Calculated properties

[PBE0-D3(BJ)/SMD//B3LYP-D4] H3PO4-aided reaction of Si(NH2)2(OH)-N(SiH3)2 (SiN cluster model) with liquid water to break the Si-N bond, 3 further explicit waters, etchant at 1 mol/L, associative path (remark: this method missed its lab check): Gibbs free energy of intermediate 7 (adduct) relative to the separated reactants at 25 °C = -7.1 kJ/mol, Gibbs energy of the eighth transition state relative to the separated reactants (H transfer, 25 °C) = 7.3 kJ/mol, Gibbs energy of the eighth intermediate relative to the separated reactants (adduct, 25 °C) = -29.0 kJ/mol, Gibbs energy of the ninth transition state relative to the separated reactants (Si-N breaks, 25 °C) = -16.4 kJ/mol, relative Gibbs energy of the post-reaction complex (25 °C, separated reactants as zero) = -75.3 kJ/mol
[PBE0-D3(BJ)/SMD//B3LYP-D4] aqueous-phase, H2PO4⁻-mediated Si–N hydrolysis of the SiN_x cluster model SiF3-NHSiH3, 3 further explicit waters, etchant at 1 mol/L, associative path (remark: this method missed its lab check): Gibbs free energy of intermediate 7 (adduct) relative to the separated reactants at 25 °C = -27.1 kJ/mol, Gibbs energy of the eighth transition state relative to the separated reactants (Si-N breaks, 25 °C) = -4.3 kJ/mol, relative Gibbs energy of the post-reaction complex (25 °C, separated reactants as zero) = -43.7 kJ/mol
[ωB97M-V/C-PCM//B3LYP-D4] aqueous reaction in which the HO2⁻ anion oxidizes the silicon–tin bond of the SiGeSn model cluster SiF3-SnH3, 3 further explicit waters, etchant at 1 mol/L, multistep oxidation (remark: this method missed its lab check): Gibbs free energy of intermediate 7 (adduct) relative to the separated reactants at 25 °C = -69.6 kJ/mol, Gibbs energy of the eighth transition state relative to the separated reactants (Sn-O forms, Si-Sn breaks and O-O breaks, 25 °C) = -30.1 kJ/mol, relative Gibbs energy of the post-reaction complex (25 °C, separated reactants as zero) = -528.8 kJ/mol
[LC-ωPBE-D3(BJ)/SMD//B3LYP-D4] nucleophilic cleavage by F⁻ of the Si–N bond in the Si(NH2)2F-NHSiH3 cluster model of Si3N4 in aqueous media, 6 further explicit waters, etchant at 1 mol/L, associative path (remark: this method missed its lab check): Gibbs free energy of intermediate 7 (adduct) relative to the separated reactants at 25 °C = 23.7 kJ/mol, Gibbs energy of the eighth transition state relative to the separated reactants (H transfer, 25 °C) = 24.8 kJ/mol, Gibbs energy of the eighth intermediate relative to the separated reactants (adduct, 25 °C) = 27.2 kJ/mol, relative Gibbs energy of the post-reaction complex (25 °C, separated reactants as zero) = -22.1 kJ/mol
[r²SCAN-D4/SMD//B3LYP-D4] Si–N bond cleavage in Si(NH2)3-NHSi(CH3)3 (a cluster model of SiCN) by H3PO4 in aqueous solution, 3 further explicit waters, etchant at 1 mol/L, associative path (remark: this method missed its lab check): Gibbs free energy of intermediate 7 (adduct) relative to the separated reactants at 25 °C = -110.9 kJ/mol, Gibbs energy of the eighth transition state relative to the separated reactants (H transfer, 25 °C) = -74.4 kJ/mol, Gibbs energy of the eighth intermediate relative to the separated reactants (adduct, 25 °C) = -84.4 kJ/mol, Gibbs energy of the ninth transition state relative to the separated reactants (Si-N breaks, 25 °C) = -64.7 kJ/mol, relative Gibbs energy of the post-reaction complex (25 °C, separated reactants as zero) = -128.7 kJ/mol
[ωB97M-V/SMD//B3LYP-D4] H2SO4-aided reaction of Si(NH2)2F-NHSiH3 (SiN cluster model) with liquid water to break the Si-N bond, 3 further explicit waters, etchant at 1 mol/L, its parts already together, associative path (remark: this method missed its lab check): Gibbs free energy of intermediate 7 (adduct) relative to the separated reactants at 25 °C = -91.4 kJ/mol, Gibbs energy of the eighth intermediate relative to the separated reactants (adduct, 25 °C) = -105.1 kJ/mol, Gibbs energy of the ninth transition state relative to the separated reactants (Si-N breaks, 25 °C) = -85.6 kJ/mol, relative Gibbs energy of the post-reaction complex (25 °C, separated reactants as zero) = -126.3 kJ/mol